DFT results

[r2SCAN] lead aluminum zirconium oxide (PbAl2ZrO6) (R3), neutral Zr antisite on the Al site (site 1 of 2), 70-site supercell: mean outward shift of the defect site's first shell of neighbours = 0.156 Å, largest shift of a host atom = 0.200 Å
[PBEsol] intermetallic La3InSn3 (P-1), neutral La vacancy defect (7-fold site), 28-site supercell: density of states within about 0.4 eV of the Fermi level = 0.697 states/eV per atom